Simulation summary

We ran PBEsol on Sc3Al3SiN5 in Cm (near pair) (remark: doubtful: the cells may differ in a second way, such as a distortion that only some of them made, so their differences needn't come from the stated change) and found that its pair association energy (negative favors association) is -4.518 eV. We ran r2SCAN+rVV10 on Cd25Fe2S27 in Imm2 (near pair) (remark: doubtful: it includes the strain energy of another functional's geometry) and found that its pair association energy (negative favors association) is -0.234 eV. We ran HSE06 on Rb5RaK4Cu2Sb4 in Cm (two widely spaced dopants) (remark: doubtful: it includes the strain energy of another functional's geometry) and found that its pair association energy (negative favors association) is 0.250 eV. We ran SevenNet-l3i5 (machine-learned potential) on Ag4Cu4PO5 in P2/c (middle dopant pair) and found that its pair association energy (negative favors association) is -0.247 eV. We ran r2SCAN+rVV10 on Ge3Bi12Si2Te19 in P31m (two widely spaced dopants) (remark: doubtful: the reference from which the result counts may be unsound) and found that its pair association energy (negative favors association) is -0.497 eV. When Mn8Al7As in I4/mmm (near pair) is calculated with PBEsol (remark: doubtful), the pair association energy (negative favors association) is -0.168 eV. We ran PBEsol on ordered Zn0.9375Cd0.0625S0.625Te0.375 in P3m1 (middle dopant pair) and found that its pair association energy (negative favors association) is -0.037 eV. We ran r2SCAN on ZrMo3S7Cl in P1 (near pair) (remark: doubtful: it includes the strain energy of another functional's geometry) and found that its pair association energy (negative favors association) is 0.400 eV. We ran HSE06 on Mg2Cd4Zn2PTe7 in R3m (middle pair) (remark: doubtful: it includes the strain energy of another functional's geometry) and found that its pair association energy (negative favors association) is -0.124 eV. When Cs6Pt3CP5 in P1 (middle dopant pair) is calculated with WC (remark: doubtful: it includes the strain energy of another functional's geometry), the pair association energy (negative favors association) is -0.503 eV. When Mn6Al11Tl in Amm2 (middle dopant pair) is calculated with LDA (remark: not the ground state; doubtful: it includes the strain energy of another functional's geometry), the pair association energy (negative favors association) is -0.151 eV. When YMgZn11 in P1 (near pair) is calculated with MACE-MPA-0 (machine-learned potential) (remark: doubtful: the cells may differ in a second way, such as a distortion that only some of them made, so their differences needn't come from the stated change), the pair association energy (negative favors association) is 0.075 eV. We ran r2SCAN on In2Ta2CO7 in P-1 (near pair) and found that its pair association energy (negative favors association) is -5.162 eV. We ran PET-OMAD-S (machine-learned potential) on Ta11TiAl3C9 in Cm (far pair) and found that its pair association energy (negative favors association) is 0.213 eV. When Sr4Ta2PN5 in P1 (middle dopant pair) is calculated with optB88-vdW (remark: doubtful: it includes the strain energy of another functional's geometry), the pair association energy (negative favors association) is -0.469 eV. We ran PBEsol on Sc4In2Al2ON7 in Cm (middle dopant pair) (remark: doubtful) and found that its pair association energy (negative favors association) is 0.347 eV.